Compound	Space group	System	Theory	Result
tetragonal Cu$_2$AuGeTe$_4$	I$\bar{4}$2m, #121	+1% biaxial strain in the (001) plane	r²SCAN	a-axis lattice constant 6.119 angstrom; c 11.78 angstrom; mass density 6.829 g cm⁻³; average nearest-neighbor distance 2.588 angstrom; shortest Te–X distance (X in the first shell) 2.558 angstrom; longest Te–X distance (X = first-shell neighbor) 2.711 angstrom
RhPtAl2	Fm-3m	-	GGA-PBEsol	wavenumber of the lowest-lying optical phonon at the Brillouin zone centre (negative if imaginary) 126.0 cm^-1
orthorhombic IrVTa$_5$Sb	Pmm2, #25	-	GGA-PBEsol	shear modulus (VRH average) 94.28 GPa; modulus of elasticity (Hill average) 247.8 GPa; ν (Hill average) 0.314; polycrystalline P-wave velocity 4.721 km s⁻¹; polycrystalline shear wave velocity 2.458 km s⁻¹; Debye characteristic temperature from elastic data 319.2 K
hexagonal HfBe$_2$	P6/mmm, #191	+0.75% uniaxial strain along [11-20]	r²SCAN	avg. transverse strain ε$_T$ -0.134 %